CaIrP (space group P213), (0 0 1) surface, film thickness 6.1 Å | DFT-PBEsol | surface energy σ: 1.47 J/m^2
Nb3Ni2 (space group I4/mmm), (1 1 0) surface, film thickness 9.0 Å | DFT-PBEsol | surface energy σ: 2.29 J/m^2
Mn2FeGa (space group Fm-3m), (1 1 0) surface, film thickness 6.1 Å | HSE12 (remark: doubtful: it includes the strain energy of another functional's geometry) | surface energy σ: 1.03 J/m^2
cubic double perovskite Ba2YNbO6, (1 1 0) surface, film thickness 5.9 Å | MACE-MPA-0 (machine-learned potential) | surface energy σ: 1.17 J/m^2
TaSn2 (space group Fddd), (0 1 0) surface, film thickness 7.3 Å | DFT (LDA) (remark: doubtful: it includes the strain energy of another functional's geometry) | surface energy σ: 1.60 J/m^2
alpha-CV2, (1 1 0) surface, film thickness 3.5 Å | DFT-PBEsol | surface energy σ: 3.06 J/m^2
SrPdZnSn2 (space group P4/nmm), (1 0 0) surface, film thickness 9.1 Å | MACE-MPA-0 (machine-learned potential) | surface energy σ: 0.68 J/m^2
Cu2HgGeS3Se (space group Cm), (0 1 0) surface, film thickness 7.8 Å | hybrid DFT (HSE06) | surface energy σ: 0.38 J/m^2
MoAl4 (space group I4/m), (1 0 1) surface, film thickness 12.4 Å | optB88-vdW (remark: doubtful: it includes the strain energy of another functional's geometry) | surface energy σ: 1.49 J/m^2
Pt (space group I4/mmm), (1 1 0) surface, film thickness 7.1 Å | MEAM (force field) | surface energy σ: 1.14 J/m^2 [expt.: Pt (Fm-3m): mean surface energy 2.28 J/m² (at the melting point)]
Mn5Fe2Ni3 (space group P4/mmm), (1 1 0) surface, film thickness 4.0 Å | DFT (r2SCAN) | surface energy σ: 1.92 J/m^2
LaRuPdSi2 (space group I-4m2), (1 0 0) surface, film thickness 12.3 Å | vdW-DF2 (remark: doubtful: it includes the strain energy of another functional's geometry) | surface energy σ: 1.20 J/m^2
AuAgCu2 (space group Pmmm), (110) surface, 8.8 Å film | EAM (force field) | surface energy σ: 1.19 J/m^2
Ti4Fe5Al (space group P4/mmm), (110) surface, 4.1 Å film | EAM (force field) | surface energy σ: 1.69 J/m^2
Ti3Pt2PdZn2Al (space group Amm2), (0 1 0) surface, film thickness 19.3 Å | MACE-MPA-0 (machine-learned potential) | surface energy σ: 1.95 J/m^2
TiNb3C2As2 (space group P3m1), (11-20) surface, film thickness 4.9 Å | DFT (r2SCAN) | surface energy σ: 2.28 J/m^2
KCN (space group Cc), (0 1 0) surface, film thickness 4.4 Å | DFT-PBEsol | surface energy σ: 0.17 J/m^2
MgLaZnIn (space group F-43m), (1 1 0) surface, film thickness 10.2 Å | MACE-MPA-0 (machine-learned potential) | surface energy σ: 0.66 J/m^2
TiMn2Sb (space group Fm-3m), (1 1 0) surface, film thickness 8.5 Å | DFT (r2SCAN) (remark: doubtful) | surface energy σ: 1.11 J/m^2
NbPtCu (space group P-6m2), (11-20) surface, film thickness 8.6 Å | hybrid DFT (HSE06) (remark: doubtful: it includes the strain energy of another functional's geometry) | surface energy σ: 2.36 J/m^2
KF (space group Pm-3m), (1 1 0) surface, film thickness 9.0 Å | PET-MAD-S 1.6 (machine-learned potential) | surface energy σ: 0.39 J/m^2
Sn2Si3C2Ge3 (space group I-4m2), (100) surface, 3.7 Å film | vdW-DF3-opt1 (remark: doubtful: it includes the strain energy of another functional's geometry) | surface energy σ: 0.89 J/m^2
RhNi3 (space group I4/mmm), (1 0 0) surface, film thickness 7.1 Å | HSEsol (remark: doubtful: it includes the strain energy of another functional's geometry) | surface energy σ: 2.06 J/m^2
Y3C2 (space group R-3m), (11-20) surface, 3.6 Å film | AM05 (remark: doubtful: it includes the strain energy of another functional's geometry) | surface energy σ: 1.26 J/m^2